Calculations on the recoil ejection of F from the surface of Si(111), with one F on each top Si atom (kick along the outward normal to the F atom, which has 1 F-Si bond to the surface and is outermost, 1.15 nm² cell at 0 K) with r2SCAN molecular dynamics (remark: not checked against measurements) yield an estimated residual outward kinetic energy of F after escape, for a recoil energy of 6.78 eV of 0.16 eV and an estimated residual outward kinetic energy of F after escape, for a recoil energy of 8.312 eV of 1.99 eV.